Relaxed structures from a DFT study of the reaction SiH3Cl* → SiH3* + Cl* on Ni/Si-terminated NiSi(111) precovered with 2.6 PF3 per nm²

They can include metastable forms and reference structures, such as a clean host or a free molecule. Learned potentials proposed many of the starting structures, and made any amorphous part.

A slab (F9Ni42P3Si48), relaxed in rev-vdW-DF2 with the first 51 atoms held:
102
Lattice="12.2077 0 0 -3.6401 9.4845 0 0 0 25" pbc="T T F"
Si 10.925 0.632 6
Si 5.643 3.794 6
Si 0.36 6.955 6
Ni 10.224 2.833 6.214
Ni 4.942 5.995 6.214
Ni -0.341 9.156 6.214
Si 5.426 0.475 6.349
Si 0.144 3.637 6.349
Si 7.069 6.798 6.349
Si 1.746 1.488 6.425
Si 8.671 4.65 6.425
Si 3.389 7.811 6.425
Ni 3.874 2.291 6.56
Ni -1.409 5.453 6.56
Ni 5.516 8.614 6.56
Si 8.455 1.331 6.774
Si 3.172 4.492 6.774
Si -2.11 7.654 6.774
Ni 6.365 2.25 7.511
Ni 1.083 5.412 7.511
Ni 8.008 8.573 7.511
Ni -0.119 1.743 7.78
Ni 6.806 4.905 7.78
Ni 1.523 8.066 7.78
Si 9.998 2.662 8.517
Si 4.716 5.824 8.517
Si -0.567 8.985 8.517
Ni 2.372 1.702 8.731
Ni 9.297 4.863 8.731
Ni 4.015 8.025 8.731
Si 6.102 0.357 8.942
Si 4.499 2.505 8.866
Si 0.82 3.518 8.942
Si -0.783 5.667 8.866
Si 7.745 6.68 8.942
Si 6.142 8.828 8.866
Ni 8.229 1.16 9.077
Ni 2.947 4.321 9.077
Ni -2.336 7.483 9.077
Si 0.603 0.2 9.291
Si 7.528 3.361 9.291
Si 2.246 6.522 9.291
Ni 10.721 1.119 10.028
Ni 5.438 4.28 10.028
Ni 0.156 7.441 10.028
Ni 4.236 0.612 10.296
Ni -1.046 3.773 10.296
Ni 5.879 6.934 10.296
Si 2.147 1.531 11.033
Si 9.072 4.692 11.033
Si 3.789 7.854 11.033
Ni 6.72 0.561 11.216
Ni 1.438 3.722 11.216
Ni 8.362 6.884 11.216
Si 8.864 1.376 11.392
Si 5.163 2.379 11.443
Si 3.582 4.537 11.392
Si -0.119 5.539 11.445
Si -1.701 7.698 11.392
Si 6.806 8.701 11.444
Ni 0.383 0.001 11.564
Ni 7.308 3.163 11.564
Ni 2.025 6.324 11.564
Si -0.322 2.221 11.856
Si 6.603 5.383 11.857
Si 1.321 8.544 11.857
Ni 2.864 0 12.581
Ni 9.791 3.162 12.582
Ni 4.507 6.324 12.583
Ni 3.263 2.651 12.798
Ni -2.02 5.812 12.796
Ni 4.906 8.973 12.796
Si 6.548 0.358 13.591
Si 1.261 3.523 13.59
Si 8.189 6.683 13.591
Ni 5.72 2.564 13.655
Ni 0.433 5.726 13.658
Ni 7.359 8.887 13.656
Si 0.921 0.079 13.902
Si 7.85 3.242 13.902
Si 2.563 6.4 13.903
Si 9.448 1.254 13.973
Si 4.165 4.415 13.975
Si -1.119 7.576 13.974
Si 4.137 1.085 14.238
Ni -0.537 1.957 14.195
Ni 6.387 5.117 14.197
Si 5.777 7.41 14.244
Ni 1.105 8.279 14.198
Si -1.154 4.25 14.25
P -0.482 2.003 16.304
P 6.449 5.16 16.305
P 1.167 8.32 16.306
F 0.641 2.854 17.016
F 7.579 6.006 17.015
F 2.305 9.156 17.014
F -0.248 0.643 17.071
F 6.678 3.8 17.071
F 1.384 6.958 17.072
F 10.492 2.507 17.154
F 5.22 5.671 17.159
F -0.056 8.843 17.16
